Ga2SSe, two-dimensional structure; HSE06@PBE (remark: doubtful); VBM depth below vacuum 6.68 eV
In2S3Sb2Te3, two-dimensional structure; SCAN (remark: doubtful); VBM depth below vacuum 5.12 eV
molybdenum(VI) oxide, two-dimensional structure, under an in-plane biaxial strain of -0.8%; revPBE; VBM depth below vacuum 8.38 eV
HfSSe, two-dimensional structure; DFT-PBEsol; VBM depth below vacuum 5.75 eV
Mo3SSe3Te2, sheet; DFT (LDA) (remark: doubtful); VBM depth below vacuum 5.36 eV
W2Se3Te, sheet, +2% biaxial strain in its plane; DFT-HSE06 (remark: doubtful); VBM depth below vacuum 5.64 eV
GeSe4Sn, two-dimensional structure; RPBE+SOC; VBM depth below vacuum 5.62 eV
SSeTi, two-dimensional structure; DFT-PBEsol (remark: doubtful); VBM depth below vacuum 6.22 eV